Simulation summary

the gas-phase dissociative ionization e⁻ + SbH2Me → SbH2 + CH3⁺ + 2 e⁻ was studied in B2GP-PLYP-D3(BJ)//ωB97X-D3(BJ) (remark: not checked against measurements), where its thermodynamic threshold energy at 0 K equals 12.10 eV.

the gas-phase ion-pair formation e⁻ + GaMe2(CF3) → GaMe(CF3)⁺ + CH3⁻ + e⁻ was studied in PBE0-D3(BJ)//ωB97X-D3(BJ) (remark: not checked against measurements), where its thermodynamic threshold energy at 0 K equals 10.20 eV.

Within ωB97M-V//ωB97X-D3(BJ), the gas-phase electron-impact dissociative ionization ZrF3(NH2) + e⁻ → F⁺ + ZrF2(NH2) + 2e⁻ (remark: not checked against measurements) is found to have a thermodynamic threshold energy at 0 K of 24.11 eV.

the gas-phase ion-pair formation e⁻ + PtBr4 → PtBr3⁺ + Br⁻ + e⁻ was studied in CCSD(T)//ωB97X-D3(BJ) (remark: not checked against measurements; a ground state's spin is unsure), where its thermodynamic threshold energy at 0 K equals 7.80 eV.

Within r²SCAN-D4//ωB97X-D3(BJ), the gas-phase dissociative electron attachment e⁻ + GeCl3(NHMe) → GeCl3⁻ + NHMe (remark: not checked against measurements) is found to have a thermodynamic threshold energy at 0 K of -0.71 eV.

Within CCSD(T)//ωB97X-D3(BJ), the gas-phase dissociative electron attachment e⁻ + SeOF4 → SeOF3⁻ + F (remark: not checked against measurements) is found to have a thermodynamic threshold energy at 0 K of -1.88 eV.

Within PBE0-D3(BJ)//ωB97X-D3(BJ), the dissociative (e,2e) ionization of gas-phase HfF2(NH2) to NH2⁺ and neutral HfF2 (remark: not checked against measurements; the spin-orbit correction may lower a closed shell slightly too much) is found to have a thermodynamic threshold energy at 0 K of 15.62 eV.

the gas-phase dissociative electron attachment e⁻ + GeClBr2 → GeClBr⁻ + Br was studied in r²SCAN-D4//ωB97X-D3(BJ) (remark: not checked against measurements), where its thermodynamic threshold energy at 0 K equals 0.05 eV.

Within r²SCAN-D4//ωB97X-D3(BJ), the gas-phase dissociative electron attachment e⁻ + CH2Ph → Ph + CH2⁻ (parent molecule: benzyl radical) (remark: not checked against measurements) is found to have a thermodynamic threshold energy at 0 K of 4.53 eV.

Within B2GP-PLYP-D3(BJ)//ωB97X-D3(BJ), the gas-phase dissociative electron attachment e⁻ + ZnMe(NEtMe) → Zn(NEtMe) + CH3⁻ (remark: not checked against measurements) is found to have a thermodynamic threshold energy at 0 K of 3.24 eV.

Within CCSD(T)//ωB97X-D3(BJ), gas-phase SnH⁺ production via e⁻ + SnH(SiH3) → SnH⁺ + SiH3 + 2e⁻ (remark: not checked against measurements) is found to have a thermodynamic threshold energy at 0 K of 9.46 eV.

Within ωB97M-V//ωB97X-D3(BJ), the gas-phase ion-pair formation e⁻ + TiCpH3 → TiCpH2⁺ (rearranged) + H⁻ + e⁻ (remark: not checked against measurements; unsure, as CCSD(T) disagrees) is found to have a thermodynamic threshold energy at 0 K of 7.88 eV.

the gas-phase dissociative electron attachment e⁻ + SiOBr → SiO⁻ + Br was studied in B2GP-PLYP-D3(BJ)//ωB97X-D3(BJ) (remark: not checked against measurements), where its thermodynamic threshold energy at 0 K equals 1.16 eV.

the gas-phase dissociative electron attachment e⁻ + SiMe2F(NHSiMe3) → SiMe2(NHSiMe3)⁻ + F was studied in B2GP-PLYP-D3(BJ)//ωB97X-D3(BJ) (remark: not checked against measurements), where its thermodynamic threshold energy at 0 K equals 5.96 eV.

the gas-phase dissociative ionization e⁻ + HfCl2(OtBu) → HfCl2⁺ + OtBu + 2 e⁻ was studied in ωB97M-V//ωB97X-D3(BJ) (remark: not checked against measurements), where its thermodynamic threshold energy at 0 K equals 12.91 eV.

the dissociative (e,2e) ionization of gas-phase Pt(CO)3(NH3) to NH3⁺ and neutral Pt(CO)3 was studied in PBE0-D3(BJ)//ωB97X-D3(BJ) (remark: not checked against measurements), where its thermodynamic threshold energy at 0 K equals 10.27 eV.

electron-impact ion-pair formation from gas-phase SnF2Cl giving SnF2⁺ and Cl⁻ was studied in PBE0-D3(BJ)//ωB97X-D3(BJ) (remark: not checked against measurements), where its thermodynamic threshold energy at 0 K equals 9.08 eV.

gas-phase negative ion formation via e⁻ + TeH(SH) → Te(SH) + H⁻ was studied in PBE0-D3(BJ)//ωB97X-D3(BJ) (remark: not checked against measurements), where its thermodynamic threshold energy at 0 K equals 1.90 eV.

the gas-phase ion-pair formation e⁻ + TeCl(OEt) → TeCl⁻ + OEt⁺ (rearranged) + e⁻ was studied in r²SCAN-D4//ωB97X-D3(BJ) (remark: not checked against measurements), where its thermodynamic threshold energy at 0 K equals 6.26 eV.

Within B2GP-PLYP-D3(BJ)//ωB97X-D3(BJ), the dissociative (e,2e) ionization of gas-phase Se(SH)2 to SH⁺ and neutral Se(SH) (remark: not checked against measurements) is found to have a thermodynamic threshold energy at 0 K of 12.38 eV.

Within B2GP-PLYP-D3(BJ)//ωB97X-D3(BJ), electron-impact ion-pair formation from gas-phase MoO2 giving MoO⁺ and O⁻ (remark: not checked against measurements; a ground state's spin is unsure) is found to have a thermodynamic threshold energy at 0 K of 12.66 eV.

the gas-phase dissociative electron attachment e⁻ + InH(OiPr) → InH + OiPr⁻ was studied in B2GP-PLYP-D3(BJ)//ωB97X-D3(BJ) (remark: not checked against measurements), where its thermodynamic threshold energy at 0 K equals 0.18 eV.

Within r²SCAN-D4//ωB97X-D3(BJ), the gas-phase dissociative ionization e⁻ + HiPr-amd → (CH3)2CHNHC(CH3)NC(CH3)2⁺ + H + 2 e⁻ (parent molecule: N,N'-diisopropylacetamidine) is found to have a thermodynamic threshold energy at 0 K of 8.32 eV.

Within CCSD(T)//ωB97X-D3(BJ), electron-impact ion-pair formation from gas-phase BCl(NH2) giving B(NH2)⁺ and Cl⁻ (remark: not checked against measurements) is found to have a thermodynamic threshold energy at 0 K of 9.15 eV.